{"formula": "hexagonal La2O3", "sg": "P-3m1", "case": "Ge on La's site next to a vacancy of La, charge -1, spin 1/2, about C1 symmetry, nucleus: La with 7 O at 2.28 to 2.88 Å, 2.88 Å from the atom with the most spin", "xc": "HSE06 hybrid DFT", "remark": "this charge is never the stable one; the isotropic part lacks core polarization", "smallest-magnitude principal value of the ¹³⁹La hyperfine tensor [MHz]": -11.4, "principal ¹³⁹La hyperfine coupling of second-largest magnitude [MHz]": -13.2, "largest-magnitude principal value of the ¹³⁹La hyperfine tensor [MHz]": -13.8}
{"formula": "HfZrO4", "sg": "Pc", "case": "La on Hf's site next to interstitial H, polar orthorhombic phase, Hf and Zr in alternate (001) planes, charge +1, spin 1/2, about C1 symmetry, nucleus: La with 8 O at 2.30 to 2.94 Å and 1 H at 2.92 Å, part of the defect, 2.31 Å from the atom with the most spin", "xc": "HSE06 hybrid DFT", "remark": "a lower, rearranged state exists; the isotropic part lacks core polarization", "smallest-magnitude principal value of the ¹³⁹La hyperfine tensor [MHz]": 78.3, "principal ¹³⁹La hyperfine coupling of second-largest magnitude [MHz]": 79.0, "largest-magnitude principal value of the ¹³⁹La hyperfine tensor [MHz]": 224}